Simulation summary

In2AlPAs2 (Pm) by r2SCAN → strong optical absorption onset E_onset at 10 μm⁻¹ 2.323 eV, 589 nm reflectivity 33.05 %, index of refraction at 589 nm 3.680, k (589 nm) 0.290, index of refraction at 193 nm 1.375, k (193 nm) 2.636